First-principles data

Q: What does PBEsol ΔSCF on r²SCAN+rVV10 geometries give for a C atom (in C3H7Cl2Si; bonded to 2 H and 2 C) of reacted Si(nPr)Cl3 (split into C3H7Cl2Si (on O) and Cl (on Si)) on dehydrated amorphous SiO2 with strained, exposed Si sites and 1.4 free OH/nm² (adsorbate coverage of 0.69 per nm²) (remark: not checked against measurements; one small patch, and a learned potential made the glass; the surface is metastable, as it has a lower form; other products may be lower)?
A: The core-level C 1s binding-energy shift (relative to C bonded to 2 H and 2 C in gaseous Si(nPr)Cl3) is -0.40 eV.